Computed values

r2SCAN meta-GGA run on Hf3Cu4Ge2 (P-62m), +2.4% [11-20] uniaxial strain finished: density of states within about 0.2 eV of the Fermi level = 0.334 states/eV per atom, energy relative to the unstrained cell = 4.618 meV/atom, uniaxial stress, positive in tension = 3.829 GPa
DFT (PBEsol) run on LiAlPI (P63mc), -1% biaxial strain in the (0001) plane (remark: doubtful) finished: density of states within about 0.2 eV of the Fermi level = 0.156 states/eV per atom
DFT (PBEsol) run on Sn2CGe (Pmm2), at 3 GPa finished: density of states within about 0.2 eV of the Fermi level = 0.283 states/eV per atom, mean Fermi velocity = 7.903 10⁵ m/s
WC run on AuZn3B (P6/mmm), under 6 GPa finished: density of states within about 0.2 eV of the Fermi level = 0.169 states/eV per atom
rSCAN run on WMoN2 (P-3m1), +1% biaxial strain in the (0001) plane, other dimensions held finished: density of states within about 0.2 eV of the Fermi level = 0.430 states/eV per atom, mean Fermi velocity = 7.462 10⁵ m/s
DFT (PBEsol) run on AlB4N3As2 (Cm), constrained to the AlB4N3P2 lattice finished: density of states within about 0.2 eV of the Fermi level = 0.184 states/eV per atom
DFT (PBE) run on V3NbC4 (P4/mmm) finished: density of states within about 0.2 eV of the Fermi level = 0.555 states/eV per atom
SCAN run on TiTaCo6 (P4/mmm), +3% [100] uniaxial strain finished: density of states within about 0.2 eV of the Fermi level = 0.714 states/eV per atom, energy relative to the unstrained cell = 8.850 meV/atom, uniaxial stress, positive in tension = 8.323 GPa